## amorphous In-Ga-Zn-O (In:Ga:Zn = 2:1:1), In atom (bonded to 6 O; 3.39 Å from the defect) at interstitial H (charge +1; as a hydroxyl; nearest metals Ga at 2.3 Å, In at 2.6 Å, In at 2.8 Å, Ga at 3.1 Å and In at 3.2 Å)
HSE06 on r2SCAN geometries results
remark: such values missed their lab check, which had only other elements; a learned potential made the glass; includes a lasting rearrangement of the glass
nuclear quadrupole interaction constant C_Q(¹¹⁵In): -261 MHz

## alpha-quartz O2Si, substitutional mercury on the silicon site, charge -1, spin 1/2, about C2 symmetry, nucleus: O with 1 Si at 1.58 Å and 1 Hg at 2.20 Å, 2.2 Å from the atom with the most spin, mean of 2 alike
DFT-HSE06 results
¹⁷O principal hyperfine coupling constant (smallest in magnitude): 9.80 MHz
¹⁷O principal hyperfine coupling constant (middle by magnitude): 10.5 MHz
¹⁷O A-tensor eigenvalue of largest magnitude: -103 MHz
core correction A_1c to the ¹⁷O Fermi-contact hyperfine coupling: 31.7 MHz